[PW6B95-D3(BJ)//ωB97X-D3(BJ)] an intermediate of the gas-phase ligand exchange ScCl3 + AlH3 → ScHCl2 + AlH2Cl, singlet, with both the old and the new bonds (remark: not checked against measurements): 298 K enthalpy referenced to the isolated reactants = -149.4 kJ/mol
[ωB97M-V/C-PCM//B3LYP-D4] the aqueous cleavage of the Ga-N bond of [Ga(OH)3-NH2]⁻ (a cluster model of GaN in an alkali) by HF, 3 further explicit waters, etchant at 1 mol/L, a path on which the metal first binds the new group (remark: this method missed its lab check; the metal has fewer neighbors than in many solids, so may react far more easily than its film; the metal may hold too few waters; ωB97M-V's barriers on metals are below measured ones): Gibbs free energy of activation ΔG‡ at 25 °C for the greatest climb from the reactants or any previously reached minimum = 11.4 kJ/mol, log10(k_Eyring/s⁻¹) per bond at 25 °C with 1 mol/L etchant = 10.8
[harmonic transition-state theory on RPBE//rev-vdW-DF2] step WBr2* + H* → WBr* + HBr* on the Si-terminated (112) facet of the tetragonal phase of WSi2 (remark: only an estimate, as no saddle converged): log₁₀(k_1/s⁻¹), forward step, per site with θ = 1 for each adsorbed reactant, T = 200 °C = -1.9, log₁₀(k_1/s⁻¹), forward step, per site with θ = 1 for each adsorbed reactant, T = 300 °C = 0.8, log₁₀(k_1/s⁻¹), forward step, per site with θ = 1 for each adsorbed reactant, T = 400 °C = 2.7, log₁₀(k_−1/s⁻¹), reverse step, per site with θ = 1 for each reacting adsorbate, T = 300 °C = 12.0
[hybrid DFT (HSE06)] 4H-SiC, B-C pair (B(Si)–C(i)), 4H polytype, charge 0, spin 1/2, on the hexagonal site of Si, about Cs symmetry, nucleus: C with 1 B at 1.58 Å and 3 Si at 1.86 to 1.95 Å, 2.49 Å from the atom with the most spin, mean of 2 alike: A_iso(¹³C) = 47.4 MHz, dipolar ¹³C hyperfine coupling constant T (A∥ = a_iso + 2T) = 3.33 MHz, spin-up minus spin-down electron count in the atom's Voronoi cell = 0.035 electrons, local s-channel spin population (PAW-sphere projection) = 0.007 electrons, atomic p spin population ρ_p (PAW sphere) = 0.017 electrons